First-principles data

Compound & Symmetry & System & Theory & Remark & Result \\
\hline
GdSeF & P4/nmm & - & r2SCAN & - & magnetic moment 2.33 μ_B/atom \\
Ta$_{4}$Nb$_{3}$ & I4/mmm, No. 139 & - & PBEsol & - & DOS within ~0.2 eV of E$_{F}$ 1.384 states/eV per atom; polycrystalline shear modulus in the Voigt-Reuss-Hill approximation 55.39 GPa; VRH-averaged elastic modulus E 151.9 GPa; elastic stiffness c11 279.7 GPa; elastic stiffness c12 155.4 GPa; elastic stiffness c13 155.9 GPa \\
TiV2SiC4 & Pmm2 & - & LDA & - & volume 11.1 Å3/atom \\
Mg3ZnO4 & Pm-3m & at 10 GPa & mBJ & - & calculated min. direct gap 6.300 eV \\
Cd$_{3}$PbSe$_{4}$ & Pmmm, No. 47 & - & r2SCAN+SOC & - & DOS within ~0.2 eV of E$_{F}$ 0.096 states/eV per atom \\
AgGaI$_{4}$ & I$\bar{4}$, No. 82 & - & SOGGA & doubtful & electron band mass 0.41 m0 \\
CrRh$_{4}$ & I4/m, No. 87 & +1% uniaxial strain along [100] & r2SCAN+rVV10 & - & DOS within ~0.2 eV of E$_{F}$ 0.958 states/eV per atom; spin polarization ratio near the Fermi energy 23.89 %; largest atomic spin magnetic moment 2.857 μB \\
phosphorus trioxide (P$_{2}$O$_{3}$) & Fdd2, No. 43 & - & PBEsol & - & calculated bandgap energy 4.00 eV \\